## bare CoSi2(111), ending in a Si-Co-Si trilayer, Si atom (in H7NSi3; bonded to 2 H and N, and to Co of the surface; one of 2 alike) of reacted trisilylamine (split into H7NSi3 (on Co and Si), H (on Co) and H (on Co and Si)), coverage 0.91 per nm²
PBEsol ΔSCF on r²SCAN+rVV10 geometries results
remark: its lab check passed, but had no case like this; other products may be lower
silicon 2p3/2 electron binding energy below the Fermi level after calibration against a single experimental peak: 100.39 eV
silicon 2p3/2 core-electron binding energy shift (ΔCEBE) from the same level in the substrate: 0.81 eV

## amorphous SiO2 with 4.1 Si-CH3 per nm², surface Si atom (bonded to 3 O, and to F of the adsorbate; 1.5 Å below the adsorbate-free surface's top heavy atom) beside reacted atomic F (bonded to the surface, from which CH3 came loose), coverage 0.69 per nm²
PBEsol ΔSCF on r²SCAN+rVV10 geometries results
remark: its lab check passed, but had no case like this; one small patch, and a learned potential made the glass; other products may be lower
binding energy Eb of the silicon 2p3/2 level with respect to the vacuum level of the surface without adsorbates (calibrated to one measured line): 108.25 eV
silicon 2p3/2 core-electron binding energy shift (ΔCEBE) from the same level in the substrate: 0.42 eV

## bare Si(100), with buckled dimers (p(2×2)), surface Si atom (bonded to 3 Si, and to N of the adsorbate; 0.3 Å below the adsorbate-free surface's top heavy atom) beside intact adsorbed NMe3, coverage 0.85 per nm²
HSE06 ΔSCF on r²SCAN+rVV10 geometries results
binding energy Eb of the silicon 2p3/2 level with respect to the vacuum level of the surface without adsorbates (calibrated to one measured line): 105.11 eV
silicon 2p3/2 core-electron binding energy shift (ΔCEBE) from the same level in the substrate: 0.82 eV

## bare NiSi(010), in the setting Pnma, whose b is the shortest axis, surface Si atom (bonded to 3 Ni, and to F and N of the adsorbate; 0.3 Å above the adsorbate-free surface's top heavy atom) beside reacted NF3 (split into N (on Ni and Si) and 3 × F (on Si)), coverage 0.89 per nm²
PBEsol ΔSCF on r²SCAN+rVV10 geometries results
remark: its lab check passed, but had no case like this; the thin slab distorts; the surface is metastable, as it has a lower form; other products may be lower
silicon 2p3/2 electron binding energy below the Fermi level after calibration against a single experimental peak: 100.59 eV
silicon 2p3/2 core-electron binding energy shift (ΔCEBE) from the same level in the substrate: 0.82 eV